DFT-PBE gives rutile-type SiO$_{2}$ (remark: doubtful) an energy relative to the P1 structure of 155.2 meV/atom.